{"formula": "tetragonal Pd5AgP", "sg": "P4/mmm", "xc": "r²SCAN", "width of the energy window where the principal components of Re ε differ in sign [eV]": 0.00, "CIELAB chroma": 3, "perceptual lightness L*": 79, "CIE a*": 1, "b* value": 3, "smallest eigenvalue of the plasma frequency tensor [eV]": 4.89}